Calculated properties

According to rev-vdW-DF2, the band of the Hf-O stretch of OH bonded to Hf (one mode per cell) at the reacting site after the step Hf-O-H* + SiH3(NiPr2) → Hf-O-SiH3* + HNiPr2 (earlier: HfCl4 binds at O-H and loses Cl as HCl, then H2O replaces the grafted group's Cl with OH, releasing HCl (three times)) on α-cristobalite SiO<sub>2</sub>(101) surface with 4.9 single silanol groups per nm² (in-plane cell area of 1.6 nm²) (remark: not checked against measurements; the product may have lower forms; less sure, as it couples to atoms that were held) has a surface-normal component of the infrared intensity per cell of 1.5 km/mol.
At the r2SCAN+rVV10//rev-vdW-DF2 level, AlH<sub>2</sub>Cl* → AlH<sub>2</sub>* + Cl* on the Al-terminated RuAl(100) surface (remark: this method puts whole depositions too far uphill) shows a reaction energy for separately adsorbed reactants and products of 0.49 eV.
At the transition-state theory on optB88-vdW//r2SCAN+rVV10 level, H2O adsorbed on a full inhibitor layer of trichloro(propyl)silane (bound by Si(nPr)Cl3 + H* → SiC3H7Cl2* + HCl; 2.5 per nm²) on amorphous HfO2 with 6.7 OH per nm² (1.19 nm² cell) (remark: r2SCAN+rVV10 missed its lab check on layers' densities and losses; one patch of a glass that a learned potential made) shows a k<sub>B</sub> T² d ln k<sub>des</sub>/dT for molecular desorption at 250 °C of 0.60 eV, a log10 of the molecular desorption rate constant in s⁻¹ at 150 °C of 8.8, a log10 of the molecular desorption rate constant in s⁻¹ at 250 °C of 10.2, a log10 of the molecular desorption rate constant in s⁻¹ at 350 °C of 11.1 and a log10 of the molecular desorption rate constant in s⁻¹ at 450 °C of 11.7.
At the r2SCAN meta-GGA level, interstitial Ta in wurtzite AlN (P63mc) (remark: this charge state isn't settled) shows a distance between Ta and its nearest neighbor N in the +2 charge state of 2.18 Å and a distance between Ta and its nearest neighbor N in the +1 charge state of 2.20 Å.
At the rev-vdW-DF2//r2SCAN+rVV10 level, the ligand transfer F* + HBr → Br* + HF, which hands Br to a top Al atom (originally bonded to 3 O and 3 F) on fluorinated α-Al2O3(0001), with 15.3 F per nm² (1.37 nm² cell) (remark: r2SCAN+rVV10 missed its lab check on barriers; a lower path may exist) shows an intrinsic activation energy (relative to the adsorbed reactant) of 3.42 eV, an E<sub>TS</sub> relative to the separated reactants of 3.29 eV, a reverse barrier from an intermediate of 2.02 eV and an E<sub>a</sub>,overall (largest rise from any state to a later one, incl. desorption) of 3.42 eV.
According to LAK on r2SCAN geometries, a Zn atom (bonded to 4 O; 3.43 Å from the defect) at interstitial H (charge -1; as a hydroxyl; nearest metals Zn at 2.7 Å, Ga at 2.7 Å, Zn at 2.7 Å, In at 2.8 Å and In at 3.0 Å) in amorphous phase of In-Ga-Zn-O with 4:2:3 cation stoichiometry (remark: such values missed their lab check; a learned potential made the glass; metals trap two of the electrons, and in HSE06 such forms are almost never as stable as charge +1; includes a lasting rearrangement of the glass) has a nuclear quadrupole coupling constant C_Q of ⁶⁷Zn of 16.7 MHz.
At the LAK on r2SCAN geometries level, an In atom (bonded to 5 O and 1 H; to 6 O without the defect; 1.93 Å from the defect) at an O vacancy holding one H (charge +1; as H on metal; the missing O was bonded to 1 In and 3 Zn; nearest metals Zn at 1.8 Å, In at 2.1 Å, Zn at 2.4 Å, Zn at 2.4 Å and In at 3.6 Å) in amorphous phase of In-Ga-Zn-O with 5:1:6 cation stoichiometry (remark: such values missed their lab check, which had only other elements; a learned potential made the glass) shows a ¹¹⁵In quadrupolar coupling constant C_Q of 79 MHz.
According to rev-vdW-DF2, Ta(110) with C at the transition state for inward diffusion (1.6 C/nm², most stable surface site ↔ most stable subsurface site within the top 2.15 Å) has a wavenumber ν̃ of the lower of two localised C modes across the path in a static lattice of 552 cm^-1 and a frequency ν of the stiffer of the two C vibrations perpendicular to the diffusion path, host held fixed of 613 cm^-1.
According to HSE06 hybrid DFT, Heusler ScNi<sub>2</sub>In (r2SCAN-optimized geometry) has a ρλ at constant λ of 9.06 ×10⁻¹⁶ Ω m².
At the r2SCAN+rVV10 level, wurtzite ZnO with Li on 8.33% of the cation sites and Sc on 8.33% of the cation sites (stress-free, one quasi-random Zn40Li4Sc4O48 cell, single domain) (remark: this method missed its lab check) shows a piezoelectric coefficient d<sub>33</sub> of 20.8 pm/V, a piezoelectric coefficient d<sub>31</sub> of -9.0 pm/V, a piezoelectric coefficient d<sub>15</sub> of -12.6 pm/V and an effective piezoelectric coefficient d33,f of a clamped film along c of 9.07 pm/V.
At the LC-ωPBE-D3(BJ)/SMD//B3LYP-D4 level, the reaction Si(SiH<sub>3</sub>)F<sub>2</sub>-SiH<sub>3</sub> + HF (Si-Si cleavage, aqueous, Si cluster model) (2 additional explicit water molecules, 1 M etchant, associative mechanism) (remark: this method missed its lab check) shows a relative Gibbs energy of the pre-reactive complex (25 °C, separated reactants as zero) of 28.4 kJ mol⁻¹, an activation free energy ΔG‡ from the isolated reactants to TS1 at 25 °C (H transfer with formation of the Si-F bond) of 33.7 kJ mol⁻¹, a ΔG of the adduct intermediate with respect to the separate reactants at 25 °C of 31.6 kJ mol⁻¹, a Gibbs energy ΔG of the second TS (silicon–silicon bond cleavage and hydrogen transfer) relative to the separate reactants at 25 °C of 105.3 kJ mol⁻¹ and a Gibbs energy ΔG of the post-reactive complex relative to the reactants at infinite separation (25 °C) of -83.5 kJ mol⁻¹.
According to DLPNO-CCSD(T)/CBS//B3LYP-D4 plus ωB97M-V/SMD solvation, B-O bond cleavage in BF<sub>2</sub>-OSi(OH)<sub>3</sub> (a borosilicate glass cluster model) by F⁻ in aqueous solution (3 additional explicit water molecules, 1 M etchant, associative mechanism) (remark: this method missed its lab check; no saddle was found, so a constrained structure stands in for it; in ωB97M-V/SMD it lies below a neighboring minimum, so is no barrier from that side) has a free energy of the B–O bond-forming transition state TS1 relative to the isolated reactants at 25 °C of 14.2 kJ mol⁻¹.
According to rev-vdW-DF2, AlCpCl adsorbed on Al-terminated θ-CuAl2(001) has a Bader charge on the adsorbate (net) of -0.65 e, an adsorption-induced work function change at a coverage of one adsorbate per 1.46 nm² of -0.19 eV and a highest harmonic wavenumber of the adsorbate of 3153 cm^-1.
According to r2SCAN on HSE06 geometries, the complex formed by Si substituting for Ga and the Ga vacancy (Si<sub>Ga</sub>–V<sub>Ga</sub>) in wurtzite GaN (charge state -1, total spin 1/2, approximate point group C1) has a sum of Ga atomic spin populations of -0.02 electrons, a sum of N atomic spin populations of 1.02 electrons and a sum of Si atomic spin populations of 0.00 electrons.
At the PBEsol ΔSCF on r2SCAN+rVV10 geometries level, a C atom (in C4F6; bonded to F and 2 C; one of 2 alike) of reacted octafluorocyclobutane (split into C4F6 (on Ta) and 2 × F (on Ta)) on uncovered, distorted (100) face of TaN in its cubic phase (at a coverage of 0.65/nm²) (remark: not checked against measurements; the thin slab distorts; the surface is metastable, as it has a lower form; the slab is probably too thin, so it may be 0.4 eV off; other products may be lower) shows a core-level C 1s binding-energy shift (relative to C bonded to 2 F and 2 C in gaseous C4F8, after adding the adsorbate-free surface's work function) of -5.70 eV.
At the RPBE//r2SCAN+rVV10 level, the removal of one surface atom as TiF(g) on TiN(111), with a full layer of O in the places of the next N, after adsorbing 9.7 F per nm² (surface area of 0.93 nm² per cell) (remark: not checked against measurements; a rebuilt layer, which a real surface needn't reach; an upper bound) shows a lowest removal energy found among the sites, with any ligands supplied by the surface of 6.80 eV.
According to r2SCAN meta-GGA, Al on the Nb site (Al<sub>Nb</sub>) in tetragonal Al<sub>3</sub>Nb (I4/mmm, tetragonal) (TiAl3 prototype, Pearson symbol tI8) has a defect relaxation volume (256-site supercell) of 2.6 Å³, a nearest defect atom–Al distance of 2.75 Å and a Bader charge on the Al point-defect atom of 0.11 e.
At the HSE06 hybrid DFT level, a nitrogen–silicon divacancy (V<sub>N</sub>–V<sub>Si</sub>) in beta-Si<sub>3</sub>N<sub>4</sub> (N site with Si coordination number 3 and average bond distance 1.73 Å, supercell moment 1 μB for charge 0, 0 μB for charge -1, metastable atomic arrangement for charge -1) shows a mass-weighted atomic displacement between the relaxed 0 and -1 charge states of 1.42 amu^½ Å and a largest atom displacement on changing charge state, 0/-1 of 0.17 Å.
According to scalar-relativistic ωB97M-V, an isolated pair of neutral Li and Pb atoms (lowest electronic state found, relative to the separate atoms) (remark: not checked against measurements; lacks spin-orbit coupling, which matters here) has an interaction potential at an internuclear distance of 1.3 Å of 12.91 eV, an interaction potential at an internuclear distance of 1.4 Å of 8.892 eV, an interaction potential at an internuclear distance of 1.5 Å of 6.136 eV, an interaction potential at an internuclear distance of 1.6 Å of 4.112 eV, an interaction potential at an internuclear distance of 1.8 Å of 1.302 eV and an interaction potential at an internuclear distance of 2 Å of -0.182 eV.
At the LAK ΔSCF on r2SCAN geometries level, an O atom (neighbours Ga at 1.80 Å (which has 4 O), Zn at 1.87 Å (4 O), In at 2.14 Å (6 O)) in amorphous In-Ga-Zn oxide (In:Ga:Zn = 1:1:2) (defect-free, quenched sample 4) (remark: not checked against measurements; a learned potential made the glass) shows a XPS chemical shift ΔE<sub>b</sub> of the O 1s level relative to its mean in the defect-free film of 0.23 eV.
According to r2SCAN+rVV10//rev-vdW-DF2, Mo(NH<sub>3</sub>)Cl<sub>2</sub>* dissociation to Mo(NH<sub>3</sub>)Cl* and Cl* on the Mo/N termination of β-Mo<sub>2</sub>N(001) (remark: this method puts whole depositions too far uphill) has a reaction energy for separately adsorbed reactants and products of 0.44 eV.
At the CCSD(T)//ωB97X-D3(BJ) level, the gas-phase dissociative electron attachment e⁻ + NHtBu → NtBu⁻ + H (parent molecule: tert-butylaminyl radical) (remark: not checked against measurements) shows a thermochemical threshold E<sub>th</sub>(0 K) of 3.32 eV.
At the HSE06 hybrid DFT level, indium substituting for hafnium near the interface of amorphous HfO<sub>2</sub> on amorphous InGaZn<sub>4</sub>O<sub>7</sub> (0.7 Å into the amorphous HfO2 from interface 1, at a site bonded to 5 O, Fermi level at the VBM of amorphous InGaZn4O7, against tetragonal In and hcp Hf) (remark: one site in one model; a hybrid's energy for a metal is a doubtful reference; not checked against measurements) shows an E<sub>form</sub>(q = +1) of 5.60 eV, an E<sub>form</sub>(q = 0) of 7.23 eV and an E<sub>form</sub>(q = -1) of 8.67 eV.
At the ωB97M-V/SMD//B3LYP-D4 with no outer waters level, the aqueous conversion of [BOF(OH)2]²⁻ (tetrahedral, singlet) to [BO2F]²⁻ (trigonal planar, singlet) (stoichiometry completed with H₂O(l)) (remark: not checked against measurements) shows a ΔG°(25 °C) of 1.6 kJ mol⁻¹.